Zr-site co-substituted SrZrO$_3$ perovskite (1 In + 1 Nb, 8-f.u. cell), space group P$\bar{1}$, lowest-energy configuration sampled, fully relaxed at zero pressure by r2SCAN+rVV10 (remark: not checked against measurements) → mean bond length of In 2.148 Å, shortest bond of In 2.118 Å, effective coordination number of In 5.9, largest displacement of In from its ideal site 0.00 Å, largest displacement of O from its ideal site 0.46 Å